DFT results

HfGa2 on 3C-SiC(001)
functional: r²SCAN
interface energy: 2.17 J/m²

Mg2La deposited on β-Ga2O3(100)
functional: r²SCAN
interface energy: -5.78 J/m²

HfGa3 deposited on 6H-SiC(000-1)
functional: r²SCAN
interface energy: 1.65 J/m²

Ta2AlC deposited on O-terminated diamond(001)
functional: r²SCAN
interface energy: -3.30 J/m²

OsB2 on 3C-SiC(001)
functional: r²SCAN
interface energy: 2.44 J/m²

TaPd2 on AlGaN2(000-1)
functional: r²SCAN
interface energy: 1.78 J/m²

CaAu5 deposited on AlN(0001)
functional: r²SCAN
interface energy: 1.12 J/m²

V deposited on c-BN(110)
functional: r²SCAN
interface energy: 2.31 J/m²